[HSE] Nb2VC2 (space group C2/m), (001) surface, 5.5 Å film: calculated band gap = 0.00 eV
[HSE] rhombohedral Au₆CuSn₁₂(112̄0) surface (space group R3̄, no. 148), 12.1 Å thick film: calculated band gap = 0.00 eV
[GGA-PBEsol] RuPt (space group R-3m), (10-11) surface, 7.0 Å film: calculated band gap = 0.00 eV
[HISS] tetragonal Zr₈Au(100) surface (space group I4/mmm, no. 139), 9.5 Å thick film: calculated band gap = 0.00 eV